Simulation summary

## Ta6Co16Si7 (space group Fm-3m)
r2SCAN results
log moment slope with log volume: 2.69
hydrostatic bulk modulus: 244 GPa

## ordered Zr<sub>0.25</sub>Ti<sub>0.75</sub>Co (space group P4/mmm)
r2SCAN results
log moment slope with log volume: 2.19
hydrostatic bulk modulus: 149 GPa